First-principles data

We ran r2SCAN+rVV10 on BiYMn2O6 in R3 (lattice fixed to that of Mg2YBiO6) and found that its net magnetic moment μ is 0.80 μB per atom.

Measurements on unstrained GeO2 (rutile, P42/mnm) find a band gap of 4.68 eV. When rutile GeO2 in P42/mnm (+5.4% shear strain between [001] and [100]) is calculated with DSH, the calculated minimum direct energy gap is 5.105 eV.